Calculated properties

compound & space group & case & method & result \\
\hline
CoNi$_3$Ge$_4$ (cobalt nickel germanide) & Pm & (001) in-plane biaxial strain of -1.2% & PBE & D(E) averaged from about 0.2 eV below to about 0.2 eV above E$_F$ 0.323 states/eV per atom \\
CdSiN$_2$ & P$\bar{6}$m2 & - & PBE & average volume per atom 13.1 Å3/atom \\
CrNi3 & R-3m & -2.4% biaxial strain in the (0001) plane & PBE & strain perpendicular to the (0001) plane 1.500 % \\
Ga$_2$BAsSb$_2$ & Imm2 & - & PET-OMat-S (machine-learned potential) & average volume per atom 23.8 Å3/atom \\